Mo_Al in RuAl(110) (Al/Ru-terminated, site depth 2.1 Å) was studied in rev-vdW-DF2, where its height of Mo above the clean surface's top atoms equals -2.02 Å, its displacement of Mo from the lattice site equals 0.10 Å, its distance from Mo to the nearest Ru equals 2.54 Å, its distance from Mo to the nearest Al equals 2.97 Å, its Bader charge of Mo equals 0.80 e and its largest displacement of a host atom equals 0.07 Å.